Simulation summary

## Ru₄W₃Ta₂ [P3̄m1]
PBEsol results
density of states within about 0.2 eV of the Fermi energy: 1.137 states/eV per atom

## Ru₃Ge [P6₃/mmc]
PBEsol results
lowest zone-centre optic mode frequency (negative when imaginary): -114.4 1/cm

## C6Cl2P2S4 [P21/c]
HSE06+D3(BJ) results
average electron effective mass: 1.47 m₀

## Pb₂AgAs₃ [Cc]
PBEsol results
formation enthalpy: 0.18 eV atom⁻¹